r²SCAN run on UCuPO in P4/nmm finished: density = 9.76 g/cm³, cohesive energy = 5.76 eV/atom, states at Fermi level = 0.103 per eV per atom
r²SCAN+U run on orthorhombic Y2MnSbO7 in Imma finished: density = 5.79 g/cm³, energy above competing phases = 8 meV/atom